Computed values

Crystal	Symmetry	Functional	Remark	ΔE_mix vs. Pm-3m Ti3ZnN and Pm-3m Ti3ZnC [meV per atom]
trigonal Ti9Zn3C2N	#164	SG4	doubtful: it includes the strain energy of another functional's geometry	-2.129